Simulation summary

Mg3CdTe4 (P-43m), vanadium (V, which isn't a vacancy) on Cd's site, an ordered alloy
functional: r²SCAN+rVV10
Bader charge of the V atom (defect charge +1): 1.26 e
Bader charge of the V atom (defect charge 0): 1.13 e